Crystal  Symmetry  System  Method  Remark  γ$_{eng}$ at τ$_{peak}$ [%]
BaTiO3  P4mm  tetragonal perovskite structure, in shear on (010) along [101], other stresses relaxed  r²SCAN  not checked against measurements; in r2SCAN the structure is unstable, or nearly so, even before it's strained; the structure may change to another form before the highest stress; the functionals may not fail in the same way; earlier instabilities weren't tested; the crystal gives way abruptly  35.9
boron arsenide  #216  sheared along [1-10] on (110), cell otherwise free to relax  PBEsol  not checked against measurements; another distortion may set in much earlier  38.5
hafnium  #194  sheared along [-12-10] on (10-10), cell otherwise free to relax  PBEsol  not checked against measurements  9.4
boron nitride  #186  B4 structure, fully relaxed (pure) shear in the (10-10)[-12-10] system  r²SCAN  not checked against measurements  22.8